Computed values

| formula | method | work of separation [J/m²] | shortest distance across [Å] | interface dipole [eV] |
|---|---|---|---|---|
| rhombohedral RbYS2 (10-11) covered by cubic ZnS (110) | r2SCAN+rVV10 | 0.397 | 2.29 | 2.05 |